Simulation summary

| formula | case | method | remark | result |
|---|---|---|---|---|
| bare W(110) | (cyclopentadienyl)trimethoxohafnium adsorbed on a full inhibitor layer of bis(dimethylamino)dimethylsilane (bound by SiMe2(NMe2)2 → SiC4H12N* + C2H6N*; 1.3 per nm²), less one molecule per cell,, 1.48 nm² cell | transition-state theory on optB88-vdW//r2SCAN+rVV10 | not checked against measurements; with estimated vibrations | Arrhenius activation energy of molecular desorption at 250 °C 2.44 eV; base-10 logarithm of the rate constant for desorption of the intact molecule in s⁻¹ at 150 °C -4.7; base-10 logarithm of the rate constant for desorption of the intact molecule in s⁻¹ at 250 °C 0.9; base-10 logarithm of the rate constant for desorption of the intact molecule in s⁻¹ at 350 °C 4.7 |
| amorphous HfO₂ with 6.7×10¹⁴ OH/cm² | butanal adsorbed, surface cell area 1.19 nm² | transition-state theory on optB88-vdW//r2SCAN+rVV10 | not checked against measurements; one patch of a glass that a learned potential made | Arrhenius activation energy of molecular desorption at 250 °C 1.12 eV; base-10 logarithm of the rate constant for desorption of the intact molecule in s⁻¹ at 150 °C 4.4; base-10 logarithm of the rate constant for desorption of the intact molecule in s⁻¹ at 250 °C 7.0; base-10 logarithm of the rate constant for desorption of the intact molecule in s⁻¹ at 350 °C 8.7; base-10 logarithm of the rate constant for desorption of the intact molecule in s⁻¹ at 450 °C 9.9 |
| amorphous SiO₂ with 4.1×10¹⁴ OH/cm² | tetrakis(dimethylamido)hafnium adsorbed on a full inhibitor layer of benzotriazole (bound by benzotriazole + OH* → C6H4N3* + H2O; 2.1 per nm²), surface cell area 1.45 nm² | transition-state theory on rev-vdW-DF2//r2SCAN+rVV10 | not checked against measurements; one patch of a glass that a learned potential made; the slab has a lower form; with estimated vibrations | Arrhenius activation energy of molecular desorption at 250 °C 0.67 eV; base-10 logarithm of the rate constant for desorption of the intact molecule in s⁻¹ at 150 °C 11.1; base-10 logarithm of the rate constant for desorption of the intact molecule in s⁻¹ at 250 °C 12.7 |
| β-Si3N4(0001) with 6.0 OH and 6.0 NH per nm² | tetrakis(dimethylamido)molybdenum adsorbed, 1.50 nm² cell | transition-state theory on ωB97M-V//r2SCAN+rVV10 | not checked against measurements; the slab has a lower form | Arrhenius activation energy of molecular desorption at 250 °C 0.79 eV; base-10 logarithm of the rate constant for desorption of the intact molecule in s⁻¹ at 150 °C 8.3; base-10 logarithm of the rate constant for desorption of the intact molecule in s⁻¹ at 250 °C 10.2; base-10 logarithm of the rate constant for desorption of the intact molecule in s⁻¹ at 350 °C 11.4; base-10 logarithm of the rate constant for desorption of the intact molecule in s⁻¹ at 450 °C 12.2 |